First-principles data

* 4H-CSi, (N_C + N_C) complex, charge-state-specific ground-state geometry: r2SCAN meta-GGA (remark: not checked against measurements) lowest principal value of the elastic dipole (positive if it expands the crystal) (charge 0) -8.0 eV, middle principal value of the elastic dipole (positive if it expands the crystal) (charge 0) -3.9 eV, highest principal value of the elastic dipole (positive if it expands the crystal) (charge 0) 8.9 eV
* monoclinic HfO₂ (#14), (Si_Hf + La_Hf) complex, charge-state-specific ground-state geometry: r2SCAN meta-GGA (remark: not checked against measurements) lowest principal value of the elastic dipole (positive if it expands the crystal) (charge -1, Fermi level at the valence band top) 0.9 eV, middle principal value of the elastic dipole (positive if it expands the crystal) (charge -1, Fermi level at the valence band top) 19.9 eV, highest principal value of the elastic dipole (positive if it expands the crystal) (charge -1, Fermi level at the valence band top) 22.9 eV